Simulation summary

formula, system, theory, remark, result
subsurface chlorine occupying an interstitial position in Al-terminated Al3Ti(110), "1.4 Cl atoms/nm², lowest-energy site 2.15–5 Å below the surface", rev-vdW-DF2, "metastable, as a structure with a displaced host atom lies over 1 eV lower", Cl z-coordinate relative to the top atoms of the clean slab (positive towards vacuum) -5.18 Å; minimum Cl–Al interatomic distance 2.11 Å; minimum Cl–Ti interatomic distance 2.28 Å; Cl Bader charge -1.43 e
saddle point for Cl migration into the Al/Sc-terminated (111) surface of Al3Sc, "areal density 1.1 Cl nm⁻², hop between the lowest-energy on-surface site and the lowest-energy site 2.15–4.3 Å beneath the surface", rev-vdW-DF2, the saddle leads to a state with a displaced host atom, Cl z-coordinate relative to the top atoms of the clean slab (positive towards vacuum) -3.40 Å; minimum Cl–Al interatomic distance 2.25 Å; minimum Cl–Sc interatomic distance 2.49 Å; Cl Bader charge -1.25 e